DFT results

Within LAK ΔSCF on r²SCAN geometries, amorphous In-Zn oxide (In:Zn = 2:1) (defect-free, quenched sample 3) (remark: such values missed their lab check; a learned potential made the glass) is found to have a Δ(ΔBE) vs. crystalline In₂O₃ (mean O 1s BE minus mean In 3d BE) of -0.13 eV and a Δ(ΔBE) vs. crystalline ZnO (mean O 1s BE minus mean Zn 2p BE) of -0.45 eV.
Within r²SCAN ΔSCF, a-In–Ga–Zn–O with cation ratio In:Ga:Zn = 5:1:6 (defect-free quenched configuration #7) (remark: such values missed their lab check; a learned potential made the glass) is found to have a Δ(ΔBE) vs. crystalline In₂O₃ (mean O 1s BE minus mean In 3d BE) of -0.08 eV, a Δ(ΔBE) vs. crystalline β-Ga₂O₃ (mean O 1s BE minus mean Ga 2p BE) of -0.41 eV and a Δ(ΔBE) vs. crystalline ZnO (mean O 1s BE minus mean Zn 2p BE) of -0.46 eV.
Within LAK ΔSCF on r²SCAN geometries, amorphous InGaZnO4 (cooled at 3 K/ps) (defect-free) (remark: such values missed their lab check; a learned potential made the glass) is found to have a change in the average core-level binding-energy difference O 1s minus In 3d from crystalline In₂O₃, maximum among 8 quenched samples of 0.20 eV, a 1σ of Δ⟨EB(O 1s) − EB(In 3d)⟩ over 8 quenched samples of 0.07 eV, a change in mean BE difference (O 1s minus Zn 2p) relative to crystalline ZnO, 8-sample quench average of -0.32 eV, a lowest shift among 8 quenched samples in the mean O 1s minus Zn 2p binding-energy difference, referenced to crystalline ZnO of -0.45 eV, a change in the average core-level binding-energy difference O 1s minus Zn 2p from crystalline ZnO, maximum among 8 quenched samples of -0.13 eV and a 1σ of Δ⟨EB(O 1s) − EB(Zn 2p)⟩ over 8 quenched samples of 0.1 eV.
amorphous In-Ga-Zn oxide (In:Ga:Zn = 1:3:2) (defect-free, quenched sample 8) was studied in LAK ΔSCF on r²SCAN geometries (remark: such values missed their lab check; a learned potential made the glass), where its Δ(ΔBE) vs. crystalline In₂O₃ (mean O 1s BE minus mean In 3d BE) equals 0.34 eV, its Δ(ΔBE) vs. crystalline β-Ga₂O₃ (mean O 1s BE minus mean Ga 2p BE) equals -0.09 eV and its Δ(ΔBE) vs. crystalline ZnO (mean O 1s BE minus mean Zn 2p BE) equals -0.25 eV.
amorphous In-Zn-O with In:Zn = 5:1 (defect-free quenched configuration #4) was studied in HSE06 ΔSCF on r²SCAN geometries (remark: such values missed their lab check; a learned potential made the glass), where its Δ(ΔBE) vs. crystalline In₂O₃ (mean O 1s BE minus mean In 3d BE) equals -0.19 eV and its Δ(ΔBE) vs. crystalline ZnO (mean O 1s BE minus mean Zn 2p BE) equals -0.48 eV.
Within r²SCAN ΔSCF, amorphous In-Ga oxide (In:Ga = 1:5) (defect-free, quenched sample 5) (remark: such values missed their lab check; a learned potential made the glass) is found to have a Δ(ΔBE) vs. crystalline In₂O₃ (mean O 1s BE minus mean In 3d BE) of 0.42 eV and a Δ(ΔBE) vs. crystalline β-Ga₂O₃ (mean O 1s BE minus mean Ga 2p BE) of -0.15 eV.